Simulation summary

Crystal & System & Method & Remark & Result \\
\hline
the aqueous cleavage of the Si-N bond of SiF3-NHSiH3 (a cluster model of silicon nitride) by HF & no further explicit waters, etchant at 1 mol/L, associative path & PBE0-D3(BJ)/SMD//B3LYP-D4 & this method missed its lab check; no saddle was found, so a constrained structure stands in for it & G_rel(TS2) at 25 °C (Si–N bond rupture, isolated reactants = 0) -11.3 kJ/mol \\
Si(OSiH3)3-OSiH3 + 2 HF reaction (aqueous, Si-O cleavage, SiO2 cluster model) & microsolvated by 3 additional H2O, c(preassociated etchant) = 1 mol/L, associative path & PBE0-D3(BJ)/SMD//B3LYP-D4 & this method missed its lab check; in ωB97M-V/SMD it lies below a neighboring minimum, so is no barrier from that side & Gibbs free energy change from the isolated reactants to the second transition state (hydrogen transfer) at 25 °C 59.6 kJ/mol \\
aqueous oxidation of the Si-H bond of Si(SiH3)(CH3)(OH)-H (a cluster model of silicon with carbon) by peracetic acid & 3 additional explicit water molecules, 1 M etchant, stepwise oxidation & LC-ωPBE-D3(BJ)/SMD//B3LYP-D4 & this method missed its lab check; in ωB97M-V/SMD it lies below a neighboring minimum, so is no barrier from that side & ΔG(TS2, 2 H transfers) vs. separated reactants at 25 °C 79.1 kJ/mol \\
aqueous hydrolysis of the germanium model compound GeH2(GeH3)-GeH3 at the Ge-Ge bond & in neat water with 2 additional explicit waters, direct route without adduct formation & r2SCAN-D4/SMD//B3LYP-D4 & this method missed its lab check; in ωB97M-V/SMD it lies below a neighboring minimum, so is no barrier from that side & ΔG(TS2, 2 H transfers) vs. separated reactants at 25 °C 150.7 kJ/mol \\
Si–O scission (cluster: Si(CH3)F2-OSiH3, model for: low-k SiCOH, etchant: aq. F⁻) & microsolvated by 3 extra waters, 1 mol/L etchant, associative route & ωB97M-V/C-PCM//B3LYP-D4 & this method missed its lab check; no saddle was found, so a constrained structure stands in for it & G_rel(TS2) at 25 °C (Si–O bond rupture, isolated reactants = 0) 75.9 kJ/mol \\
aqueous oxidation of the Si-H bond of Si-H on the dimer of a nine-atom cage cut from Si(100) and capped with H (a cluster model of silicon) by H2O2 with NH3 & nonconcerted oxidation, 3 additional explicit H₂O, 1 M preformed etchant complex & ωB97M-V/C-PCM//B3LYP-D4 & this method missed its lab check; probably too high, as this functional overestimates saddles with a long O-O bond & TS2 free energy at 25 °C referenced to infinitely separated reactants (H-O bond making, Si-H and O-O bond breaking) 122.8 kJ/mol \\
silicon nitride wet-etch step in which H2O cleaves the Si-N bond of the model cluster Si(OH)3-NHSiH3 in aqueous solution & microsolvated by 4 additional waters, in pure water, associative channel & LC-ωPBE-D3(BJ)/SMD//B3LYP-D4 & this method missed its lab check; in ωB97M-V/SMD it lies below a neighboring minimum, so is no barrier from that side & Gibbs free energy change from the isolated reactants to the second transition state (hydrogen transfer) at 25 °C 82.2 kJ/mol; Gibbs energy ΔG of transition state 3 (involving 2 hydrogen transfers) at 25 °C referenced to the reactants at infinite separation 78.1 kJ/mol \\
H2O2 attack on the Ge–O bond of Ge(OH)F2–OSiH3, a cluster model of the oxide of SiGe, in aqueous solution, with the O–O bond of H2O2 retained & microsolvated by 3 extra waters, 1 mol/L etchant, associative route & ωB97M-V/SMD//B3LYP-D4 & this method missed its lab check; in ωB97M-V/SMD it lies below a neighboring minimum, so is no barrier from that side & Gibbs free energy change from the isolated reactants to the second transition state (hydrogen transfer) at 25 °C 11.6 kJ/mol \\